formula	space group	case	theory	remark	result
hexagonal GaMn₃	-	cobalt incorporated on the gallium sublattice (CoGa), 1 out of 6	r²SCAN+rVV10	not the ground state	average DOS within approximately ±0.4 eV of the Fermi level 0.673 states/eV per atom; degree of spin polarisation around EF -46.59 %; net μ_spin per cell 67.22 Bohr magnetons; highest spin moment of any atom 3.783 Bohr magnetons
AuLaGe₂	P2₁/m, monoclinic	-	DFT (PBEsol)	doubtful	average DOS within approximately ±0.4 eV of the Fermi level 0.343 states/eV per atom
Zn₂AuY₃	P4/mmm, tetragonal	-	r2SCAN meta-GGA	-	average DOS within approximately ±0.4 eV of the Fermi level 0.648 states/eV per atom
Pt₂Ni₂GeTi	P4mm, tetragonal	-	optPBE-vdW	doubtful: the average over energy may be far from the value at the Fermi level itself, and can even change the other way	average DOS within approximately ±0.4 eV of the Fermi level 0.473 states/eV per atom
ordered NbMoS₃.₅Se₀.₅	Pm, monoclinic	nitrogen incorporated on the sulfur sublattice (NS) (site 2 of 7), 1 out of 14	DFT-LDA	-	average DOS within approximately ±0.4 eV of the Fermi level 0.556 states/eV per atom
V₂Ti₂ZrN₅	R3̄m, rhombohedral	-	r2SCAN meta-GGA	-	average DOS within approximately ±0.4 eV of the Fermi level 0.570 states/eV per atom
Ta2Nb4CN5	C2/m	-	OFR2	-	average DOS within approximately ±0.4 eV of the Fermi level 0.289 states/eV per atom
GeSi2C2Sn	P63mc	Sb substituting for Sn, 1 in 8	HSE06 hybrid DFT	-	average DOS within approximately ±0.4 eV of the Fermi level 0.131 states/eV per atom
ordered CaAuP₀.₅Sb₀.₅	P3m1, trigonal	neutral vacant calcium site (VCa) (site 2 of 2), 24 atoms per supercell	vdW-DF-cx	doubtful	average DOS within approximately ±0.4 eV of the Fermi level 0.304 states/eV per atom
PtBaSi₃	I4mm, tetragonal	palladium incorporated on the platinum sublattice (PdPt), 1 out of 5	r2SCAN meta-GGA	-	average DOS within approximately ±0.4 eV of the Fermi level 0.313 states/eV per atom
HfNiGe2	P21/m	-	r2SCAN meta-GGA	-	average DOS within approximately ±0.4 eV of the Fermi level 0.310 states/eV per atom
SrPt3Si2	P63/mmc	-	DFT (PBEsol)	doubtful	average DOS within approximately ±0.4 eV of the Fermi level 0.412 states/eV per atom